Calculated properties

formula; symmetry; system; theory; remark; result
Ba2CuZn; R3m; (11-20) surface, 8.9 Å film; r²SCAN+SOC; -; average DOS within approximately ±0.2 eV of the Fermi level 0.946 states/eV per atom
ZnHg2S3(010) surface; Cmc21; 3.5 Å film; WC; -; E_vac − E_VBM 5.60 eV
bismuth tungstate (Bi2WO6); Aea2; titanium atom occupying a tungsten lattice site (Ti_W), 1 in 4; PET-OMAD-S (machine-learned potential); -; substitution energy 1.02 eV
Y2Ge3; Immm; -; PET-OMat-S (machine-learned potential); without LO-TO splitting; highest-frequency Γ mode without LO–TO splitting 232 cm^-1
titanium monoboride (TiB); Pnma; -; DFT-PBEsol; -; average DOS within approximately ±0.4 eV of the Fermi level 0.541 states/eV per atom
Cu2InSb; Pmc21; -; GAM; doubtful: it relaxed to a cell whose proportions differ from the given one's by over 8%; average volume per atom 19.0 A^3/atom
cadmium diarsenide (CdAs2); I4122; tantalum atom occupying a cadmium lattice site (Ta_Cd), 1 in 8; MS2; doubtful: it includes the strain energy of another functional's geometry; substitution energy 2.47 eV
Zr2O2TeS; Imma; -; rev-vdW-DF2; -; harmonic mean of the directional hole effective masses 0.510 mₑ
CdBa2Sb2(100) surface; Cmc21; 9.7 Å film; HSEsol; -; computed smallest direct gap 1.068 eV
CaBaSrNSb; Pmmm; -; DFT (LDA); -; mixing energy relative to SrCa2NSb and SrBa2NSb in the P4/mmm structure 38.24 meV atom⁻¹
Ag3Pt2Sc3; P-62m; -; DFT-PBEsol; -; K0 111 GPa
Ta3BaK2O9; P-3m1; tungsten atom occupying a tantalum lattice site (W_Ta) (site 2 of 2), 1 in 6; DFT-r2SCAN; -; average DOS within approximately ±0.4 eV of the Fermi level 0.162 states/eV per atom